- amorphous SiO$_2$ with 4.1 OH groups/nm², surface O atom (bonded to Si, and to P of the adsorbate; 0.4 Å below the adsorbate-free surface's top heavy atom; one of 2 alike) beside the adsorbed product of the step O-H* + O-PCl2* → (O)2PCl* + HCl (earlier: PCl3 binds at O-H and loses Cl as HCl), adsorption density 0.69 nm⁻²: r²SCAN+rVV10 (remark: one small patch, and a learned potential made the glass; the surface is metastable, as it has a lower form; the product may have lower forms) bond length O-Si 1.65 Å, bond length O-P (to the adsorbate) 1.61 Å